We ran PET-MAD-S 1.6+D3(BJ) (machine-learned potential) on CaBaLi2P2 [P-3m1, #164] and found that its lowest optical phonon at the zone centre (negative if imaginary) is 87.40 cm⁻¹.
We ran DFT-HSE06 on Cs2MnSe2 [Ibam] (remark: not the ground state) and found that its calculated widest gap near the Fermi level is 2.728 eV, its calculated gap between filled and empty levels is 2.728 eV and its largest spin moment on one atom is 4.472 μB.